trigonal TaZrMoS6 (P3m1)
functional: rVV10
elastic tensor component C33: 52.06 GPa
elastic tensor component C44: 8.99 GPa
VRH Poisson's ratio: 0.288

tetragonal Mg3Ti4Al (P4/mmm)
functional: rSCAN
near-Fermi-level density of states (DOS, window half-width ≈ 0.2 eV): 0.724 states/eV per atom